Task: estimate the DFT (r2SCAN) result for NaCaBe2(BO3)2F [Cc].
Answer: electric field gradient V$_{zz}$ at Na -1.16 ×10²¹ V/m², quadrupole asymmetry parameter for sodium 0.60, magnitude of the Na quadrupole coupling constant 2.92 MHz, highest nuclear quadrupole resonance frequency of sodium 1.55 MHz, electric field gradient V$_{zz}$ at Ca -3.13 ×10²¹ V/m² and quadrupole asymmetry parameter for calcium 0.25